- hydroxylated HfO2 (monoclinic) (001), 7.6 bridging OH/nm^2, reaction O-H* + ZrCp(NMe2)3 → O-Zr(C5H5)(NMe2)2* + HNMe2 (first ligand exchange), 1.06 nm² cell: ωB97M-V//r²SCAN+rVV10 (remark: not checked against measurements; includes a rearrangement after desorption) desorption energy of the volatile product -0.39 eV
- bare (0001) surface of β-Si3N4, etch step *NH2 + *NH → *N + NH3(g) (NH3 forming from NH2 and a neighbouring NH; once the site has reacted with 3 HF), 1.50 nm² cell: ωB97M-V//r²SCAN+rVV10 (remark: not checked against measurements; the surface is metastable, as it has a lower form) energy to desorb the gaseous product 2.49 eV
- Cl/Si(001)-(2×1), reaction PH3(g) + Cl* → PH2* + HCl(g) (exchange with a surface group; the two bonds swap partners) at a surface Si atom, 2.36 nm² cell: HSE06-D3(BJ)//r²SCAN+rVV10 (remark: not checked against measurements; includes a rearrangement after desorption) desorption energy of the volatile product -0.25 eV
- mono-Cl-terminated Ge(100)-(2×1) (one Cl bonded to each dimer atom), etch step (*Ge)GeCl3 + *Ge-Cl → *Ge-*Ge + GeCl4(g), where the two that stay were already bonded before the step (GeCl4 leaving, with a neighbour's Cl; once the site has reacted with 2 Cl2), 1.28 nm² cell: r²SCAN+rVV10 (remark: this method missed its lab check on desorption; includes a rearrangement after desorption; includes the strain of a crowded layer) energy to desorb the gaseous product -0.11 eV
- amorphous SiO2 with 4.1 Si-CH3 per nm², etch step (*O)3Si(CH3) + HF(g) + H2O(g) → (*O)2SiF(CH3) + *OH + H2O(g) (HF breaking the Si-O back bond, with H2O as the proton's relay), at the Si that starts bonded to O at 1.62, O at 1.64, O at 1.67 and C at 1.85 Å, whose 1.62 Å bond breaks, 1.45 nm² cell: HSE06-D3(BJ)//r²SCAN+rVV10 with a CCSD(T) cluster correction (remark: not checked against measurements; a better way to the gas may need less; may include the release of crowding strain; one patch of a glass that a learned potential made; one site of one small amorphous model) E_des of the gaseous product 0.47 eV
- fluorinated (10-10) facet of wurtzite-phase ZnO carrying 11.9 F per square nanometre, ligand transfer F* + TiCl4 → Cl* + TiFCl3, which hands Cl to a top Zn atom (originally bonded to 4 F and 1 O), 1.34 nm² cell: RPBE//r²SCAN+rVV10 (remark: not checked against measurements; includes a rearrangement after desorption; the surface is metastable, as it has a lower form) energy to desorb the gaseous product -1.71 eV
- Cl-covered Si(001)-2×1, reaction Ge2H6(g) + Cl* → GeH3* + GeH3Cl(g) (exchange with a surface group; the two bonds swap partners) at a surface Ge atom next to Si, 2.36 nm² cell: RPBE//r²SCAN+rVV10 (remark: not checked against measurements; includes a rearrangement after desorption) desorption energy of the volatile product -1.19 eV
- Ru(0001) with 4.0 Cl per nm² on its terrace, etch step *RuCl + *Cl → RuCl2(g) (the Ru is an adatom, and takes Cl from the terrace), 1.01 nm² cell: r²SCAN+rVV10 (remark: not checked against measurements; the open-shell product is less sure; the product is barely a minimum) energy to desorb the gaseous product 4.32 eV
- bare tetragonal SrTiO3(001), TiO2-ended, etch step *OH + *OH → *O + H2O(g) (H2O forming from OH and a neighbouring OH; once the site has reacted with 2 HF), 1.21 nm² cell: HSE06-D3(BJ)//r²SCAN+rVV10 (remark: not checked against measurements) energy to desorb the gaseous product 0.56 eV
- a-Al2O3 slab with 7.2 surface OH per nm², reaction Ru(cymene)(chd) → Ru(cymene)* + chd (Ru(cymene)(chd) = (1,3-cyclohexadiene)(p-cymene)ruthenium), 1.11 nm² cell: HSE06-D3(BJ)//r²SCAN+rVV10 (remark: not checked against measurements; one patch of a glass that a learned potential made; other bonds change too; the adsorbed product is no minimum; the slab has a lower form) ΔE_des (gaseous product) 1.03 eV
- otherwise clean 2×1-reconstructed Ge(001) with the first atom's dimer partner replaced by one C atom, reaction H* + H* → H2(g) (recombinative desorption) at neighbouring atoms of two dimers in one row (Ge-H and Ge-H), 2.56 nm² cell: r²SCAN+rVV10 (remark: not checked against measurements; a structure isn't fully relaxed; includes a rearrangement after desorption; its electronic state is in doubt) desorption energy of the volatile product -0.35 eV